Y3Mg2Au4 in Amm2 was studied in r²SCAN, where its absorption cross section per unit volume of a small sphere in water from 400 to 700 nm equals 26 μm²/μm³ and its absorption cross section per unit volume of a small sphere in water from 700 to 1350 nm equals 6.1 μm²/μm³.

CaPt3Ge in P4mm was studied in r²SCAN, where its absorption cross section per unit volume of a small sphere in water from 400 to 700 nm equals 16 μm²/μm³ and its absorption cross section per unit volume of a small sphere in water from 700 to 1350 nm equals 4.0 μm²/μm³.

HfTe in P-6m2 was studied in r²SCAN, where its absorption cross section per unit volume of a small sphere in water from 400 to 700 nm equals 12 μm²/μm³ and its absorption cross section per unit volume of a small sphere in water from 700 to 1350 nm equals 3.8 μm²/μm³.

Within r²SCAN, Mg2Au2Al in P4/mbm is found to have an absorption cross section per unit volume of a small sphere in water from 400 to 700 nm of 11 μm²/μm³ and an absorption cross section per unit volume of a small sphere in water from 700 to 1350 nm of 1.3 μm²/μm³.

Y3Cu4Ga2 in C2/m was studied in r²SCAN, where its absorption cross section per unit volume of a small sphere in water from 400 to 700 nm equals 30 μm²/μm³ and its absorption cross section per unit volume of a small sphere in water from 700 to 1350 nm equals 4.4 μm²/μm³.

Within r²SCAN, La3NiSn7 in Amm2 is found to have an absorption cross section per unit volume of a small sphere in water from 400 to 700 nm of 14 μm²/μm³ and an absorption cross section per unit volume of a small sphere in water from 700 to 1350 nm of 4.6 μm²/μm³.

Within r²SCAN, Y2Pt3GaSi4 in P-4m2 is found to have an absorption cross section per unit volume of a small sphere in water from 400 to 700 nm of 15 μm²/μm³ and an absorption cross section per unit volume of a small sphere in water from 700 to 1350 nm of 7.6 μm²/μm³.

YNiGa3Al in Cmcm was studied in r²SCAN, where its absorption cross section per unit volume of a small sphere in water from 400 to 700 nm equals 12 μm²/μm³ and its absorption cross section per unit volume of a small sphere in water from 700 to 1350 nm equals 4.4 μm²/μm³.

Within r²SCAN, Sc2Ni2Ga in Immm is found to have an absorption cross section per unit volume of a small sphere in water from 400 to 700 nm of 16 μm²/μm³ and an absorption cross section per unit volume of a small sphere in water from 700 to 1350 nm of 6.5 μm²/μm³.

SrCu3Si2 in C2/m was studied in r²SCAN, where its absorption cross section per unit volume of a small sphere in water from 400 to 700 nm equals 23 μm²/μm³ and its absorption cross section per unit volume of a small sphere in water from 700 to 1350 nm equals 6.3 μm²/μm³.

CaAl11 in I41/amd was studied in r²SCAN, where its absorption cross section per unit volume of a small sphere in water from 400 to 700 nm equals 4.8 μm²/μm³ and its absorption cross section per unit volume of a small sphere in water from 700 to 1350 nm equals 1.2 μm²/μm³.

Within r²SCAN, TiRh6Zn5 in Cmmm is found to have an absorption cross section per unit volume of a small sphere in water from 400 to 700 nm of 13 μm²/μm³ and an absorption cross section per unit volume of a small sphere in water from 700 to 1350 nm of 6.4 μm²/μm³.